Simulation summary

Task: estimate the PBEsol result for YZrZn2 (Fm-3m).
Answer: B0 87 GPa

Q: What does HSE06 give for Ti₆LiZn₂Sn₃ (#12)?
A: The mean atomic volume is 17.2 Å^3/atom.

Q: What does r2SCAN give for GeSn8C (R3m) (remark: without LO-TO splitting)?
A: The highest-frequency Γ mode without LO–TO splitting is 524 cm⁻¹.

Q: What does r2SCAN give for W2GeSi3 (Cm)?
A: The lattice parameter a is 8.531 Å, the cell length b is 3.240 Å, the cell parameter along the c axis is 6.484 Å, the D_calc is 10.51 g/cm3, the ⟨dNN⟩ is 2.597 Å and the β (conventional cell) is 112.3 degrees.

Task: estimate the HSE03 result for InAl2P2As (I-4m2).
Answer: mean atomic volume 22.9 Å^3/atom

Task: estimate the optB88-vdW result for Zn₂GeSiP₄ (#121) (remark: doubtful: it includes the strain energy of another functional's geometry).
Answer: formation energy from the elements -0.25 eV/atom

Task: estimate the PBEsol result for Ca₃ZnAg₂ (#123).
Answer: calculated band gap Eg 0.00 eV

Task: estimate the PBEsol+SOC result for VInF₃ (#221) (remark: doubtful: the gap is so narrow that the bands may be crossed or inverted).
Answer: calculated band gap Eg 0.12 eV

Q: What does r2SCAN give for InGa₂AlP₄ (#160) (remark: without LO-TO splitting)?
A: The highest-frequency Γ mode without LO–TO splitting is 448 cm⁻¹.

Task: estimate the rVV10 result for TlSnI₃ (#148).
Answer: formation energy from the elements -0.85 eV/atom

Q: What does PET-OMAD-S+D3(BJ) (machine-learned potential) give for CsYCdBr6 (P312) (remark: doubtful: it relaxed to a cell whose proportions differ from the given one's by over 8%)?
A: The modulus of rigidity (Hill average) is 4.94 GPa, the VRH-averaged elastic modulus E is 13.34 GPa, the elastic constant C11 is 33.07 GPa, the elastic constant C12 is 19.10 GPa, the elastic constant C13 is 11.03 GPa and the elastic constant C33 is 11.84 GPa.

Task: estimate the r2SCAN result for Y₆Co₄NiPd (#139) (uniaxial strain ε = +2.4% along [100]) (remark: without LO-TO splitting).
Answer: highest-frequency Γ mode without LO–TO splitting 191 cm⁻¹

Task: estimate the PBEsol result for CoNiAl₂ (#123).
Answer: min. optical phonon freq. at Γ (imag. as negative) 153.7 cm⁻¹

Task: estimate the TM result for Sc₂PdAu₃ (#99).
Answer: calculated band gap Eg 0.00 eV

Q: What does rVV10 give for TeS₂ (#5)?
A: The mean atomic volume is 26.9 Å^3/atom.

Task: estimate the GFN1-xTB (tight binding) result for Ga₂AlAs₃ (#156).
Answer: mean atomic volume 23.2 Å^3/atom

Task: estimate the r2SCAN result for ordered Sn₀.₁₂₅Ge₀.₁₂₅Si₀.₇₅ (#25) (under +1.5% shear between [010] and [001]) (remark: without LO-TO splitting).
Answer: highest-frequency Γ mode without LO–TO splitting 486 cm⁻¹

Q: What does HSE06 give for Co₃Al₂B₂ (#65)?
A: The near-Fermi-level density of states (DOS, window half-width ≈ 0.2 eV) is 0.372 states/eV per atom.

Q: What does Stillinger-Weber (force field) give for Hg₅Zn₂Se₇ (#119) (remark: without LO-TO splitting)?
A: The highest-frequency Γ mode without LO–TO splitting is 303 cm⁻¹.

Q: What does r2SCAN give for Rb₂CaCl₂I₂ (#139) (+2% (001) biaxial strain)?
A: The static εr is 7.8.

Q: What does r2SCAN give for Sr₂CaSbBr₃ (#123)?
A: The direction-averaged optical dielectric constant is 4.335 and the zero-frequency electronic refractive index (directional average) is 2.082.

Q: What does WC give for TaMo8 (I4/mmm)?
A: The near-Fermi-level density of states (DOS, window half-width ≈ 0.2 eV) is 0.531 states/eV per atom.

Q: What does r2SCAN+rVV10 give for InGa₂Te₂Se (#8)?
A: The mean atomic volume is 30.6 Å^3/atom.

Q: What does PBEsol give for MgTiCuZn (#216)?
A: The ΘD (elastic) is 426.6 K.

Q: What does HSE06 give for In₃Al₃P₂Sb₄ (#156)?
A: The calculated band gap Eg is 0.20 eV.

Q: What does HISS give for Ti₆In₂O (#164) (remark: without LO-TO splitting)?
A: The highest-frequency Γ mode without LO–TO splitting is 446 cm⁻¹.

Q: What does PBEsol give for ordered HgS₀.₂₅Te₀.₇₅ (#160)?
A: The mean atomic volume is 32.1 Å^3/atom.

Q: What does r2SCAN give for ZnTl₂SiP₄ (#121)?
A: The hole effective mass (harmonic mean over directions) is 0.144 mₑ.

Q: What does r2SCAN+D3(BJ)-ATM give for Zn2OS (Cm)?
A: The mean atomic volume is 15.1 Å^3/atom.

Task: estimate the rVV10 result for V₂S₅ (#11) (remark: without LO-TO splitting).
Answer: highest-frequency Γ mode without LO–TO splitting 531 cm⁻¹

Task: estimate the r2SCAN result for InAl3Sb2As2 (Cm) (-0.8% biaxial strain in the (010) plane) (remark: without LO-TO splitting).
Answer: highest-frequency Γ mode without LO–TO splitting 361 cm⁻¹

Task: estimate the HSE12s result for NaAg3HfS4 (P-43m) (+1.12% shear strain between [001] and [110]).
Answer: calculated band gap Eg 2.49 eV